Bi2Ba2O2Te3 (C2/m), (010) facet, 8.7 Å thin film | DFT-LDA | electron affinity χ: 3.4 eV
Ag2CaLi2P2 (R-3m), (10-11) facet, 10.9 Å thin film | GAM | electron affinity χ: 3.1 eV
Zn2OS (I-42d), (110) facet, 8.7 Å thin film | HSE06 hybrid DFT | electron affinity χ: 3.7 eV
BiLi2RbCl6 (R-3), (11-20) facet, 9.9 Å thin film | HSE06 hybrid DFT (remark: doubtful: the cell's symmetry or starting geometry may have kept it from a lower structure) | electron affinity χ: 3.4 eV
Ga2In3As3Sb2 (Imm2), (010) facet, 8.7 Å thin film | DFT (PBEsol) | electron affinity χ: 4.2 eV
PbI2, nanosheet | DFT (PBEsol) | electron affinity χ: 3.9 eV
CdSiN2 (I-42d), (110) facet, 10.1 Å thin film | r2SCAN meta-GGA | electron affinity χ: 3.9 eV
beta-NaFeO2-type CdGeN2, (010) facet, 13.7 Å thin film | r2SCAN meta-GGA | electron affinity χ: 4.6 eV
InAl2B2As5 (R3m), (11-20) surface, 5.7 Å film | BEEF-vdW | electron affinity χ: 4.5 eV
Sn2GeS2Se4, Bi substituting for Sn in a sheet, 7.14% Bi | HSE06 hybrid DFT | electron affinity χ: 5.9 eV
PuCs2O2Cl4 (C2/m), (001) facet, 17.7 Å thin film | HSEsol | electron affinity χ: 4.8 eV
InGa2As2Sb (Imm2), (100) surface, 8.4 Å film | MS2 | electron affinity χ: 3.9 eV
CdCl2-type CoCl2, nanosheet, 3L | r2SCAN+rVV10 | electron affinity χ: 5.4 eV
WMg3O6 (P21/c), (001) facet, 11.3 Å thin film | MS1 | electron affinity χ: 2.5 eV
KCsO (C2/m), (001) facet, 6.8 Å thin film | HSE06 hybrid DFT | electron affinity χ: 1.1 eV
CrSc2H6 (Fm-3m), (111) facet, 15.0 Å thin film | HISS | electron affinity χ: 1.8 eV
pyrite-type PbO2, (001) facet, 8.1 Å thin film | PBEsol+D3(BJ) | electron affinity χ: 6.9 eV
ordered Rb0.5K0.5Au (Amm2), (010) facet, 4.7 Å thin film | HSEsol | electron affinity χ: 1.4 eV
Mg2Cd3STe4 (Cm), (010) surface, 6.7 Å film | HISS+SOC | electron affinity χ: 3.3 eV
Al2Ga3InN6 (C2), (100) facet, 9.6 Å thin film | optPBE-vdW | electron affinity χ: 4.4 eV
CsBrF6 (R-3m), (11-20) facet, 5.8 Å thin film | r2SCAN-L | electron affinity χ: 4.0 eV
HfK2H6 (P-62m), (10-10) facet, 21.7 Å thin film | r2SCAN meta-GGA | electron affinity χ: 0.3 eV
Rb2PdSe2 (Immm), (100) surface, 7.6 Å film | revTPSS | electron affinity χ: 2.3 eV
ZnAgPS4 (I-4), (100) facet, 11.3 Å thin film | GAM | electron affinity χ: 3.4 eV
Y3Sc2InN6 (C2/m), (100) surface, 15.0 Å film | HSE12 | electron affinity χ: 2.1 eV
KAuTe2 (P4/mbm), (100) surface, 8.0 Å film | revTPSS | electron affinity χ: 4.2 eV
ZrHf2S4Se2, nanosheet | r2SCAN+rVV10 | electron affinity χ: 5.1 eV
ZnAlAsS (R3m), (11-20) surface, 3.9 Å film | r2SCAN meta-GGA | electron affinity χ: 3.1 eV
Bi2O2ClBr (P4mm), nanosheet, 2L | r2SCAN+rVV10 (remark: doubtful) | electron affinity χ: 4.7 eV
Cs3BP2 (C2/c), (110) facet, 6.6 Å thin film | DFT-LDA | electron affinity χ: 0.6 eV
AlInO3 (Pnma), (100) facet, 10.5 Å thin film | WC | electron affinity χ: 4.9 eV
ZrO2 (Pca21), (110) surface, 10.9 Å film | r2SCAN meta-GGA | electron affinity χ: 1.8 eV [lab value: ZrO2 (phase not stated): electron affinity 2.07 eV]